Crystal & Space group & System & Functional & Result \\
\hline
Ti2Rh5Al & Pbam & dilute limit of Mo doping & PBEsol & dissolution energy of molybdenum -0.15 eV; solution energy of Mo referenced to its chemical potential at saturation 0.21 eV; volume change per Mo solute atom 1.0 Å^3 \\
Fe3Co4Ge2 & P-3m1 & dilute limit of Mo doping & r2SCAN & dissolution energy of molybdenum 0.62 eV; solution energy of Mo referenced to its chemical potential at saturation 0.99 eV; volume change per Mo solute atom 5.5 Å^3 \\
α-ZrSi & Pnma & dilute Mo solute & r2SCAN & dissolution energy of molybdenum 0.11 eV; solution energy of Mo referenced to its chemical potential at saturation 1.11 eV; volume change per Mo solute atom -8.2 Å^3; Mo–vacancy binding energy 0.36 eV \\
θ-TaN & P-6m2 & dilute Mo solute & r2SCAN & dissolution energy of molybdenum 0.00 eV; solution energy of Mo referenced to its chemical potential at saturation 0.01 eV; volume change per Mo solute atom -1.6 Å^3 \\
TaRu3 & Pm-3m & dilute limit of Mo doping & r2SCAN & dissolution energy of molybdenum -0.30 eV; solution energy of Mo referenced to its chemical potential at saturation -0.01 eV; volume change per Mo solute atom -2.0 Å^3 \\
Zr4N & Cmce & dilute limit of Mo doping & r2SCAN & dissolution energy of molybdenum 1.27 eV; solution energy of Mo referenced to its chemical potential at saturation 1.46 eV; volume change per Mo solute atom -7.7 Å^3 \\
Co10GaB3 & Fm-3m & dilute limit of Mo doping & r2SCAN & dissolution energy of molybdenum -0.53 eV; solution energy of Mo referenced to its chemical potential at saturation 0.05 eV; volume change per Mo solute atom 0.5 Å^3 \\
Nb3B4 & Immm & dilute Mo solute & r2SCAN & dissolution energy of molybdenum -0.43 eV; solution energy of Mo referenced to its chemical potential at saturation 0.05 eV; volume change per Mo solute atom -2.3 Å^3 \\
AuCu3-type ScIn3 & - & dilute limit of Mo doping & r2SCAN & dissolution energy of molybdenum 0.92 eV; solution energy of Mo referenced to its chemical potential at saturation 0.92 eV; volume change per Mo solute atom -15.8 Å^3; Mo–vacancy binding energy -0.27 eV \\
Ta5Si3N & P63/mcm & dilute limit of Mo doping & r2SCAN & dissolution energy of molybdenum -0.51 eV; solution energy of Mo referenced to its chemical potential at saturation 0.02 eV; volume change per Mo solute atom -2.3 Å^3 \\